DFT results

[TM] MnSb2O6 (space group P42/mnm, no. 136) (remark: not the ground state; doubtful: it includes the strain energy of another functional's geometry): enthalpy of formation = -1.63 eV atom⁻¹
[vdW-DF-C09] Hf2TaMn3 (space group R-3m, no. 166) (remark: doubtful: it includes the strain energy of another functional's geometry): enthalpy of formation = -0.18 eV atom⁻¹
[DFT-LDA] Cu2SiS3 (space group Cm, no. 8) (remark: doubtful: it includes the strain energy of another functional's geometry): enthalpy of formation = -0.45 eV atom⁻¹
[DFT (PBEsol)] Mg2CdZn4O7 (space group R3m): enthalpy of formation = -1.74 eV atom⁻¹
[mBEEF] KInSe2 (space group R-3m, no. 166): enthalpy of formation = -0.93 eV atom⁻¹
[optPBE-vdW] BaRhTeO6 (space group P312, no. 149): enthalpy of formation = -1.64 eV atom⁻¹
[HSE06 hybrid DFT] Ir3Rh3Pt2Al8 (space group Fmm2), Fmm2 order with 57% unlike pairs (remark: doubtful: it includes the strain energy of another functional's geometry): enthalpy of formation = -1.20 eV atom⁻¹
[r2SCAN meta-GGA] NiCu2Sn4 (space group R-3m, no. 166): enthalpy of formation = -0.01 eV atom⁻¹
[r2SCAN meta-GGA] InAl2B2Sb4As (space group Imm2, no. 44): enthalpy of formation = 0.05 eV atom⁻¹
[MACE-MPA-0 (machine-learned potential)] In2GaAl2P5 (space group I-4m2, no. 119): enthalpy of formation = -0.41 eV atom⁻¹
[HSE06 hybrid DFT] La3Pb4 (space group Immm, no. 71): enthalpy of formation = -0.63 eV atom⁻¹; vs experiment: La3Pb4 (phase not stated): formation enthalpy = -448.1 kJ/mol, or -0.6635 eV/atom (direct isoperibol calorimetry)
[RPA@r²SCAN] chalcopyrite CuAlS2 (remark: doubtful: it includes the strain energy of another functional's geometry): enthalpy of formation = -1.11 eV atom⁻¹